First-principles data

With DFT-PBEsol, we obtain for orthorhombic PdCoGeSi (Pmn21) a density of 8.120 g/cm³, a mean distance to the nearest neighbour of 2.340 Å, a lattice constant a of 3.312 Å, a lattice constant b of 5.433 Å, a lattice constant c of 6.048 Å and a mean distance from the Pd site to its 10 nearest neighbours of 2.606 Å.

With DFT-r2SCAN, we obtain for L21 InCu2Lu (at a pressure of 15 GPa) a lowest optical phonon at the zone centre (negative if imaginary) of 153.5 cm⁻¹.

Experiment gives Mo2N (fcc, Fm-3m) a density of 9.46 g/cm³. With r2SCAN+D3(BJ), we obtain for rhombohedral dimolybdenum nitride (R-3m) a density of 9.599 g/cm³, a mean distance to the nearest neighbour of 2.142 Å, a lattice constant a of 2.874 Å, a lattice constant c of 14.94 Å and a mean distance from the Mo site to its 3 nearest neighbours of 2.142 Å.

Calculations on rhombohedral Al7As4Sb3 (R3m) (-0.5% equibiaxial strain in (0001)) with DFT-PBE yield an electron effective mass of 0.09 electron masses.

Calculations on cubic NiRuSi (F-43m) with SevenNet-l3i5 (machine-learned potential) yield a volume of 13.7 Å³ per atom.

With DFT-PBE, we obtain for monoclinic NbTaO5 (Pm) (-0.8% equibiaxial strain in (001)) a calculated smallest direct gap of 2.647 eV.

Calculations on monoclinic NiMnP2S6 (C2) with rev-vdW-DF2 (remark: doubtful: the gap is so narrow that the bands may be inverted) yield an electron effective mass of 1.10 electron masses.

Calculations on trigonal Si3CGe2 (P3m1) (-4.5% equibiaxial strain in (0001)) with GFN1-xTB (tight binding) yield a volume of 17.7 Å³ per atom.